First-principles data

| compound | space group | case | method | result |
|---|---|---|---|---|
| Cs₂SbOF₅ | I4mm, no. 107 | rubidium atom occupying a cesium lattice site (Rb_Cs), substitution level 1/8 | rev-vdW-DF2 | substitution energy E_sub 0.15 eV |
| MgRh2Al | P4/mmm | - | DFT-PBEsol | C13 102.3 GPa; C33 246.9 GPa; C44 101.5 GPa; isotropic Poisson ratio (VRH) 0.255; aggregate compressional wave velocity VP 6.094 km/s; transverse acoustic velocity vT in polycrystalline form 3.494 km/s |